Computed values

r2SCAN meta-GGA run on orthorhombic LiDyO2 (Pnma, No. 62) finished: rms displacement at 298 K (O, a) = 0.078 Å, rms displacement at 298 K (O, b) = 0.078 Å, rms displacement at 298 K (O, c) = 0.076 Å
r2SCAN+rVV10 run on La2NI3 (C2/m) finished: rms displacement at 298 K (I, a) = 0.126 Å, rms displacement at 298 K (I, b) = 0.127 Å, rms displacement at 298 K (I, c) = 0.121 Å
r2SCAN+rVV10 run on rhombohedral Rb4La3CeSe8 (R-3m, No. 166) finished: rms displacement at 298 K (Rb, c) = 0.119 Å, rms displacement at 298 K (Rb, perpendicular to c) = 0.140 Å, rms displacement at 298 K (La, c) = 0.109 Å, rms displacement at 298 K (La, perpendicular to c) = 0.090 Å, rms displacement at 298 K (Ce, c) = 0.108 Å, rms displacement at 298 K (Ce, perpendicular to c) = 0.090 Å
r2SCAN meta-GGA run on Dy2Be2GeO7 (P-421m) finished: rms displacement at 298 K (O, c) = 0.069 Å, rms displacement at 298 K (O, perpendicular to c) = 0.076 Å
r2SCAN meta-GGA run on tetragonal Sr3Cu2Fe2O5S2 (I4/mmm, No. 139) finished: rms displacement at 298 K (O, c) = 0.108 Å, rms displacement at 298 K (O, perpendicular to c) = 0.090 Å, rms displacement at 298 K (S, c) = 0.095 Å, rms displacement at 298 K (S, perpendicular to c) = 0.086 Å
r2SCAN meta-GGA run on monoclinic Hf2TiNi2Rh2As4 (Pm, No. 6) finished: rms displacement at 298 K (Hf, a) = 0.070 Å, rms displacement at 298 K (Hf, b) = 0.071 Å, rms displacement at 298 K (Hf, c) = 0.066 Å, rms displacement at 298 K (Ti, a) = 0.070 Å, rms displacement at 298 K (Ti, b) = 0.076 Å, rms displacement at 298 K (Ti, c) = 0.073 Å
r2SCAN meta-GGA run on SrCa5O6 (C2/m) finished: rms displacement at 298 K (O, a) = 0.079 Å, rms displacement at 298 K (O, b) = 0.079 Å, rms displacement at 298 K (O, c) = 0.079 Å
r2SCAN meta-GGA run on Cu2Sb-type MnAlGe (P4/nmm, No. 129) finished: rms displacement at 298 K (Mn, c) = 0.064 Å, rms displacement at 298 K (Mn, perpendicular to c) = 0.072 Å, rms displacement at 298 K (Al, c) = 0.071 Å, rms displacement at 298 K (Al, perpendicular to c) = 0.086 Å, rms displacement at 298 K (Ge, c) = 0.067 Å, rms displacement at 298 K (Ge, perpendicular to c) = 0.074 Å
r2SCAN+rVV10 run on tetragonal Ag2MnGaSe4 (I-4, No. 82) finished: rms displacement at 298 K (Se, c) = 0.148 Å, rms displacement at 298 K (Se, perpendicular to c) = 0.139 Å
r2SCAN+U run on Ca5FeSi6O18 (P-1) finished: rms displacement at 298 K (Si, a) = 0.065 Å, rms displacement at 298 K (Si, b) = 0.070 Å, rms displacement at 298 K (Si, c) = 0.070 Å, rms displacement at 298 K (O, a) = 0.091 Å, rms displacement at 298 K (O, b) = 0.092 Å, rms displacement at 298 K (O, c) = 0.099 Å
r2SCAN meta-GGA run on Rb4SnO4 (P-1) finished: rms displacement at 298 K (Rb, a) = 0.141 Å, rms displacement at 298 K (Rb, b) = 0.147 Å, rms displacement at 298 K (Rb, c) = 0.153 Å, rms displacement at 298 K (Sn, a) = 0.103 Å, rms displacement at 298 K (Sn, b) = 0.105 Å, rms displacement at 298 K (Sn, c) = 0.110 Å
r2SCAN meta-GGA run on monoclinic BaIn2F8 (C2/m, No. 12) finished: rms displacement at 298 K (F, a) = 0.105 Å, rms displacement at 298 K (F, b) = 0.097 Å, rms displacement at 298 K (F, c) = 0.100 Å